Relaxed structures from a DFT study of an O vacancy near the interface of orthorhombic Hf0.5Zr0.5O2(100) on amorphous Al2O3

They can include metastable forms and reference structures, such as a clean host or a free molecule. Learned potentials proposed many of the starting structures, and made any amorphous part.

A periodic cell (Al108Hf50O361Zr50, charge +2), relaxed in HSE06:
569
Lattice="11.3553 11.343 0 -11.2586 11.343 0 0 0 24.4208" pbc="T T T"
O -7.691 8.174 0.115
O 3.61 8.159 0.124
O -3.778 8.656 0.087
O 7.52 8.671 0.105
O -6.818 10.761 0.093
O 4.47 10.758 0.09
O -5.057 12.937 0.106
O 6.242 12.92 0.121
O -4.155 15.312 0.086
O 7.15 15.297 0.083
O 1.382 3.38 0.197
O -2.682 6.085 0.186
O 1.444 14.725 0.183
O -6.567 15.83 0.231
O 4.737 15.828 0.246
O -2.629 17.45 0.179
O -1.245 10.069 0.376
O 10.066 10.062 0.392
O -0.182 6.457 0.528
O -9.497 10.987 0.522
O 1.793 10.98 0.511
O -2.323 13.524 0.456
O 8.985 13.508 0.49
O -0.123 17.795 0.514
Zr 6.399 11.091 0.946
Zr -4.905 11.115 0.956
Zr 4.14 6.372 1.056
Zr 1.96 12.963 1.138
Zr 4.189 17.724 1.055
Zr -2.45 4.237 1.169
Zr -0.214 8.32 1.233
Zr -9.354 12.969 1.157
Zr -2.395 15.601 1.154
Zr -0.163 19.649 1.227
Hf 1.069 5.063 1.433
Hf 1.125 16.401 1.416
Hf -3.759 7.21 1.501
Hf -8.067 9.73 1.463
Hf 3.237 9.725 1.462
Hf -1.401 11.963 1.539
Hf -5.724 14.387 1.469
Hf 5.579 14.377 1.476
Hf -3.715 18.559 1.504
Hf 9.906 11.948 1.566
O -7.484 13.169 1.816
O 3.821 13.166 1.815
O 8.143 10.95 1.969
O -3.155 10.955 1.951
O -0.667 4.047 2.089
O 1.528 8.608 2.075
O -0.615 15.391 2.072
O 1.577 19.959 2.074
O -5.388 6.192 2.239
O 5.91 6.202 2.245
O -1.867 7.925 2.412
O -1.817 19.271 2.422
O 0.408 1.144 2.51
O 2.791 5.65 2.535
O -6.232 10.228 2.469
O 5.074 10.217 2.467
O 0.449 12.494 2.483
O 2.836 16.995 2.524
O -3.961 14.768 2.576
O 7.346 14.757 2.576
O -7.461 8.011 2.736
O -5.207 12.567 2.704
O 6.094 12.561 2.721
O 1.617 3.409 2.805
O -2.95 5.671 2.802
O 3.84 8.012 2.751
O 1.664 14.754 2.795
O -2.904 17.021 2.798
O -0.758 10.295 2.853
O -0.714 21.641 2.878
O 0.377 6.417 3.102
O 7.091 8.55 3.108
O -4.216 8.561 3.087
O -8.666 10.964 3.112
O 2.636 10.967 3.101
O 0.42 17.77 3.092
O -1.875 13.13 3.189
O 9.437 13.125 3.211
O -6.386 15.302 3.221
O 4.922 15.304 3.217
Zr -2.522 9.666 3.693
Zr 8.782 9.66 3.708
Zr -6.921 11.995 3.72
Zr 4.386 11.982 3.723
Zr -0.168 2.898 3.787
Zr 2.103 7.435 3.792
Zr -0.125 14.247 3.773
Zr 2.151 18.782 3.781
Zr -4.725 5.136 3.861
Zr -4.681 16.487 3.861
Hf 3.065 4.099 4.121
Hf -1.429 6.376 4.071
Hf -5.984 8.666 4.078
Hf 5.319 8.654 4.093
Hf -10.508 10.909 4.101
Hf 0.793 10.909 4.087
Hf -3.707 13.207 4.072
Hf 7.6 13.191 4.08
Hf 3.114 15.439 4.109
Hf -1.384 17.731 4.069
O 0.959 8.877 4.647
O -3.577 11.139 4.615
O 7.732 11.124 4.641
O -8.073 13.383 4.638
O 3.238 13.382 4.632
O -1.292 4.35 4.675
O -5.845 6.636 4.708
O 5.445 6.623 4.724
O -1.256 15.703 4.66
O 1.007 20.219 4.654
O 0.153 1.295 5.136
O 2.412 5.843 5.144
O -2.089 8.113 5.065
O -6.616 10.407 5.113
O 4.69 10.399 5.117
O 0.198 12.64 5.114
O 2.463 17.187 5.124
O -2.042 19.46 5.094
O -4.329 14.902 5.197
O 6.988 14.888 5.183
O 1.313 3.564 5.421
O -3.209 5.841 5.381
O -7.742 8.137 5.386
O 3.563 8.132 5.409
O -0.925 10.383 5.425
O 10.387 10.381 5.445
O 5.86 12.649 5.381
O -5.454 12.664 5.365
O 1.36 14.907 5.405
O -3.174 17.196 5.383
O -0.172 6.588 5.809
O -4.673 8.886 5.783
O 6.626 8.875 5.807
O -9.208 11.108 5.833
O 2.096 11.11 5.82
O -2.411 13.407 5.806
O 8.903 13.389 5.823
O 4.404 15.669 5.834
O -0.126 17.942 5.802
O -6.92 15.665 5.853
Zr -2.553 4.094 6.404
Zr 4.215 6.377 6.42
Zr -0.294 8.645 6.387
Zr -4.8 10.922 6.37
Zr 6.508 10.908 6.39
Zr -9.306 13.144 6.403
Zr 2.004 13.143 6.39
Zr -2.524 15.456 6.397
Zr 4.285 17.726 6.397
Zr -0.239 19.99 6.394
Hf 0.965 5.163 6.732
Hf -3.548 7.445 6.685
Hf -8.04 9.716 6.737
Hf 3.25 9.716 6.748
Hf -1.287 11.978 6.697
Hf 10.035 11.972 6.72
Hf -5.772 14.239 6.743
Hf 5.547 14.237 6.729
Hf 1.022 16.518 6.704
Hf -3.503 18.784 6.72
O -0.727 4.025 7.326
O -5.23 6.304 7.259
O 6.057 6.309 7.29
O 1.529 8.612 7.305
O 8.317 10.841 7.322
O -2.995 10.851 7.279
O -7.478 13.085 7.308
O 3.833 13.099 7.298
O -0.684 15.387 7.284
O 1.592 19.956 7.303
O 0.463 1.13 7.739
O 2.733 5.683 7.746
O -1.791 7.971 7.71
O 0.493 12.487 7.717
O 7.314 14.768 7.742
O 2.788 17.033 7.707
O -6.251 10.231 7.791
O 5.044 10.226 7.797
O -4.005 14.794 7.778
O -1.737 19.327 7.766
O -2.864 5.688 7.98
O -7.397 7.981 8.021
O -0.674 10.228 8.019
O -5.115 12.525 8.013
O 6.192 12.514 8.037
O 1.659 14.765 8.031
O -2.819 17.049 7.985
O -0.596 21.561 8.031
O 1.614 3.407 8.057
O 3.871 7.992 8.068
O -4.139 8.552 8.447
O -1.865 13.165 8.441
O 0.442 17.672 8.448
O 0.393 6.333 8.465
O 7.161 8.531 8.479
O -8.601 10.835 8.501
O 2.687 10.867 8.479
O 9.47 13.138 8.47
O -6.359 15.348 8.504
O 4.967 15.378 8.476
Zr -0.184 2.872 9.05
Zr -4.672 5.191 8.996
Zr 2.107 7.407 9.04
Zr -2.467 9.732 9.045
Zr -6.863 11.946 9.031
Zr 4.444 11.951 9.025
Zr -0.178 14.272 8.99
Zr -4.648 16.542 9.022
Zr 2.182 18.76 9.009
Zr 8.873 9.719 9.062
Hf -1.439 6.416 9.315
Hf -10.464 10.834 9.293
Hf 0.811 10.862 9.266
Hf 3.155 15.41 9.311
Hf -1.371 17.772 9.336
Hf 3.092 4.04 9.37
Hf -5.911 8.6 9.41
Hf 5.377 8.571 9.442
Hf 7.667 13.225 9.39
Hf -3.674 13.258 9.376
O 5.337 6.535 9.886
O -5.891 6.569 9.862
O 0.971 8.864 9.91
O -3.559 11.222 9.927
O 3.308 13.397 9.918
O 1.022 20.182 9.93
O -1.166 4.41 10.027
O 7.754 11.194 9.972
O -8.019 13.34 9.96
O -1.199 15.762 9.971
O 2.556 17.123 10.238
O 0.233 1.197 10.314
O 2.431 5.757 10.304
O -2 8.142 10.304
O 0.202 12.616 10.271
O 7.126 14.971 10.29
O -4.287 14.976 10.387
O -1.943 19.484 10.43
O -3.216 5.928 10.544
O -6.521 10.359 10.518
O 4.745 10.371 10.512
O -3.201 17.269 10.533
O 10.34 10.44 10.616
O -0.942 10.468 10.642
O 1.33 3.473 10.695
O -7.739 8.1 10.693
O -5.481 12.725 10.668
O 5.832 12.712 10.719
O 1.354 14.912 10.661
O 3.549 8.066 10.826
O 6.778 8.913 11.02
O -4.482 8.933 11.061
O 2.087 11.081 11.087
O 8.978 13.394 11.121
O -2.345 13.486 11.085
O -0.251 6.673 11.203
O -9.127 10.949 11.221
O -0.107 17.988 11.175
O -6.947 15.613 11.268
O 4.438 15.587 11.277
Zr 1.928 13.043 11.435
Zr -9.336 12.918 11.54
Zr -2.695 4.16 11.623
Zr -0.298 8.747 11.618
Zr 6.587 10.858 11.634
Zr -2.609 15.569 11.627
Zr 4.17 17.642 11.639
Zr 4.104 6.246 11.735
Zr -4.738 10.919 11.656
Zr -0.16 20.124 11.654
Hf 0.755 5.065 11.807
Hf 0.867 16.446 11.903
Hf -3.438 7.408 11.987
Hf 3.247 9.704 12.027
Hf -1.188 12.14 12.002
Hf -3.357 18.791 11.977
Hf -7.834 9.576 12.145
Hf 10.093 11.976 12.127
Hf 5.308 14.03 12.244
Hf -5.856 14.107 12.184
O 5.925 6.827 12.369
O -5.401 6.869 12.4
O -0.87 4.191 12.647
O -2.847 11.015 12.6
O -0.77 15.477 12.64
O 1.48 8.785 12.667
O 8.48 10.717 12.677
O 2.438 17.305 12.733
O 2.09 6.163 12.77
O 3.426 13.236 12.751
O -7.823 13.36 12.82
O 1.594 19.919 12.804
O 0.4 1.646 12.915
O -1.921 8.469 12.896
O 0.495 13.028 12.871
O 7.11 14.615 12.927
O -4.097 14.748 12.966
O -3.024 5.632 13.061
O -5.214 12.324 13.142
O -2.832 17.09 13.077
O -1.527 19.466 13.145
O -0.107 21.728 13.106
O 6.027 12.036 13.216
O 4.911 9.361 13.251
O -5.998 9.854 13.276
O -0.359 10.431 13.292
O -7.472 7.745 13.468
O -1.876 1.98 13.839
O 1.344 3.876 13.79
O 7.423 8.36 13.775
Al -0.36 3.006 13.86
Al -2.034 10.014 13.851
O 2.825 10.448 13.934
O -8.383 10.47 13.927
O -1.741 13.317 13.854
Al -0.229 14.339 13.94
O 1.455 15.225 13.887
O 4.055 6.798 14.033
Al -5.717 7.584 14.033
Al 5.736 7.717 13.977
Al 2.921 3.062 14.133
Al 8.741 9.556 14.057
O -6.814 15.261 14.112
Al 2.182 18.529 14.058
O -3.891 7.753 14.207
Al 1.187 9.831 14.194
Al 2.871 14.115 14.195
O 4.413 14.963 14.21
Al 1.292 21.292 14.181
Al -3.249 14.043 14.324
Al 7.965 14.029 14.33
Al 2.315 6.814 14.366
O 0.416 17.732 14.449
Al -3.662 5.703 14.711
Al -4.85 11.616 14.7
O -5.469 5.884 14.835
Al -3.337 17.017 14.762
Al -0.982 18.768 14.755
Al 6.436 11.606 14.869
O -5.005 17.399 14.87
Al 4.207 9.837 14.983
Al -7.038 9.909 15.012
Al 4.656 5.357 15.091
O -3.428 10.519 15.061
O 1.567 8.179 15.215
O 7.835 10.56 15.263
Al 4.448 16.342 15.258
O 1.654 19.806 15.308
O -3.174 4.095 15.361
O -1.374 9.13 15.426
O -4.161 13.061 15.402
O -2.998 15.411 15.41
Al 1.056 16.316 15.404
O 2.811 17.134 15.358
O -1.142 20.464 15.398
Al -2.757 8.07 15.497
O 5.359 8.478 15.549
O 7.025 13.116 15.453
O 2.217 13.346 15.522
O -0.492 3.745 15.597
O 2.431 5.488 15.556
O -6.084 8.428 15.554
O -10.452 11.079 15.622
O -0.368 15.184 15.6
O 2.166 2.559 15.694
O 0.778 10.796 15.697
O -2.202 17.965 15.745
Al 1.207 4.165 15.825
O 5.042 11.219 15.804
O -6.158 11.28 15.793
O -2.544 6.446 16.005
O 3.22 9.777 16.501
Al 1.627 12.144 16.53
Al -9.607 12.393 16.495
O -8.004 9.932 16.555
Al -0.152 21.364 16.583
Al -1.96 3.916 16.651
Al -0.349 9.904 16.664
Al -1.779 15.255 16.708
Al -3.14 10.419 16.825
O 4.497 5.067 16.863
Al 2.138 8.53 16.927
Al 6.195 8.133 17.043
O -3.526 8.668 17.025
Al 8.282 10.291 16.952
O 4.421 16.142 17.016
Al 2.31 19.986 16.97
Al -5.315 8.077 17.089
Al -3.918 13.353 17.102
O -2.236 2.251 17.236
Al 7.365 13.278 17.158
O 1.215 16.593 17.236
O 7.92 8.632 17.343
O -2.168 13.621 17.332
O -1.555 10.865 17.444
O 1.184 4.84 17.52
Al 2.908 5.552 17.528
Al 4.305 10.89 17.482
O 9.874 10.905 17.452
Al -6.923 11.025 17.482
Al 2.952 17.001 17.538
O -4.518 17.811 17.494
O -4.728 6.436 17.571
O 7.365 11.594 17.742
O -4.01 11.66 17.685
O -4.835 14.602 17.706
Al -2.636 18.218 17.68
O 0.479 1.441 17.757
O 2.973 7.279 17.773
O 0.641 9.017 17.808
O 2.788 11.858 17.832
O -8.424 12.085 17.757
O 0.456 12.621 17.786
O 6.506 14.544 17.826
O 3.207 18.719 17.772
O 0.823 20.547 17.816
Al -2.783 6.568 17.876
Al -5.298 16.232 17.867
O -5.917 9.431 17.988
O 5.335 9.359 17.958
Al 5.917 16.131 17.96
O -2.143 16.412 17.991
O -2.315 4.855 18.102
Al 10.164 12.534 18.211
Al -1.209 12.458 18.337
O -0.898 18.536 18.265
O -1.011 6.968 18.381
Al 0.25 17.209 18.602
Al 0.221 5.695 18.737
O 5.086 11.618 18.96
O -6.19 11.683 18.987
Al -9.587 12.414 19.153
Al 1.671 12.38 19.173
O 3.17 5.291 19.341
Al 0.017 8.215 19.346
O 3.157 16.686 19.345
Al 0.117 19.701 19.307
Al 6.905 11.401 19.445
Al -4.372 11.478 19.419
O 1.29 18.361 19.461
O 1.206 6.896 19.56
Al 4.979 9.153 19.637
O -5.363 16.239 19.642
O -3.322 6.717 19.738
Al -6.287 9.211 19.67
O 1.733 14.154 19.736
O 5.882 16.207 19.721
O -3.239 18.127 19.745
O -1.153 2.056 19.785
O 1.678 2.791 19.801
Al 3.051 7.176 19.785
O 3.2 9.13 19.844
O -1.041 13.493 19.814
O -0.365 16.106 19.828
Al 3.114 18.582 19.8
O 4.984 7.416 19.873
O -6.288 7.466 19.883
O -8.063 9.184 19.863
O -2.416 11.55 19.885
O -0.473 4.643 19.952
O 0.515 11.133 19.979
O -10.773 11.183 19.961
Al -2.184 16.484 19.992
Al -2.256 5.018 20.101
O -1.51 8.854 20.126
O 8.777 11.459 20.056
O -1.405 20.235 20.162
Al 3.048 3.845 20.299
Al 6.329 6.418 20.331
O -4.418 12.984 20.335
O -3.132 15.06 20.32
Al 3.097 15.199 20.262
O -3.232 3.625 20.4
Al -5.017 6.395 20.361
O 6.373 9.989 20.361
O -4.869 10.064 20.36
O -8.471 11.844 20.448
Al 4.478 12.371 20.425
O 6.809 12.918 20.364
O 4.475 14.131 20.359
O -6.798 14.166 20.384
Al 0.164 14.559 20.434
Al 0.074 3.083 20.47
O 2.797 11.831 20.488
Al -6.806 12.415 20.453
Al -4.972 14.724 20.527
Al -1.061 10.54 20.648
Al -2.641 13.35 20.635
Al 6.288 14.66 20.559
Al 2.041 10.187 20.741
Al 10.244 10.585 20.67
Al 8.601 13.235 20.668
Al -9.243 10.229 20.751
O 0.79 8.893 20.971
O 0.89 20.281 20.979
Al -2.4 7.662 21.189
Al -2.341 19.034 21.164
O -2.033 5.958 21.638
O -1.932 17.331 21.603
O 3.025 7.141 21.828
O 3.09 18.511 21.811
O 2.554 15.63 21.945
O 2.481 4.27 21.969
O -3.584 8.686 22.024
O 7.738 8.701 22.04
O -6.265 11.639 21.971
O 5.021 11.608 21.962
O -4.903 6.224 22.094
Al -4.993 10.305 22.118
Al 6.302 10.281 22.112
O 0.277 14.106 22.14
O -4.844 17.576 22.077
O 0.204 2.675 22.17
O -4.993 14.847 22.322
O 6.256 14.82 22.347
Al 0.262 8.086 22.431
O -8.524 10.103 22.421
O 2.765 10.061 22.414
O -1.048 10.55 22.398
O 10.306 10.568 22.421
O -2.51 13.395 22.397
O 8.772 13.358 22.43
O 0.519 17.71 22.45
Al 0.314 19.466 22.418
O 0.447 6.331 22.47
O -6.02 8.888 22.532
O 5.286 8.867 22.556
Al 2.172 17.243 22.65
Al 2.108 5.881 22.67
Al 3.587 8.527 22.814
Al -7.722 8.555 22.811
O -1.454 7.976 22.894
Al 1.847 14.317 22.937
O -1.394 19.335 22.914
Al 1.772 2.959 22.954
Al -4.732 7.767 23.108
Al 6.588 7.762 23.107
Al -7.619 11.479 23.124
Al 3.665 11.456 23.103
Al -1.252 5.974 23.339
Al -1.192 17.343 23.311
Al -1.143 2.437 23.45
Al -2.479 9.568 23.409
Al 8.831 9.573 23.417
O -3.888 10.857 23.398
O 7.406 10.855 23.398
O -8.531 12.932 23.404
O 2.768 12.923 23.397
Al -1.069 13.814 23.414
Al -5.2 16.316 23.421
Al 6.091 16.303 23.436
Al -3.915 13.829 23.453
Al 7.356 13.813 23.453
O -1.274 4.194 23.804
O 0.792 8.933 23.839
Al 0.219 10.67 23.816
O -1.223 15.563 23.792
O 0.859 20.281 23.845
Al 0.28 22.015 23.838
O -0.144 12.43 24.232
O -0.188 1.08 24.28
O -5.395 6.677 24.34
O 5.923 6.671 24.338
O 2.409 5.816 24.394
O 2.47 17.166 24.377
